Simulation summary

ωB97M-V/SMD//B3LYP-D4 with no outer waters run on dication [Au(HSO4)(H2O)3]²⁺ in water, square planar, singlet, ligand bound by 1 sulfuryl O, protonated at sulfuryl O; ligand, in any protonation state: sulfate finished: IAO partial charge of Au = 1.59 e, intrinsic atomic orbital charge on the hydrogen sulfate ligand = -0.5 e, mean IAO partial charge on the H₂O ligands = 0.30 e, net atomic charge of the most positive H from IAO population analysis = 0.481 e